Calculated properties

With DD-PBE0 on HSE06 geometries, we obtain for N at the O position paired with a vacancy on the O sublattice in monoclinic zirconia (charge 0, spin 1/2, on the O site with 4 Zr at a mean 2.21 Å and the O site with 3 Zr at a mean 2.09 Å, about C1 symmetry, nucleus: Zr with 5 O at 2.06 to 2.29 Å and 1 N at 2.09 Å, 3.48 Å from the atom with the most spin) (remark: not checked against measurements; the sign means little, as η is near 1) a quadrupole interaction constant eQV_zz/h for zirconium-91 of 43.9 MHz.
With r2SCAN on HSE06 geometries, we obtain for F at the O position paired with a H interstitial defect in monoclinic ordered Hf$_{0.5}$Zr$_{0.5}$O$_2$ in Pc (polar orthorhombic phase, Hf and Zr in alternate (001) planes, charge -1, spin 1/2, on the O site with 1 Hf and 2 Zr at a mean 2.11 Å, about C1 symmetry, nucleus: Zr with 6 O at 2.12 to 2.48 Å, 1 F at 2.15 Å and 1 H at 2.16 Å, with the most spin) (remark: not checked against measurements; this charge is never the stable one) a quadrupole interaction constant eQV_zz/h for zirconium-91 of 32.1 MHz.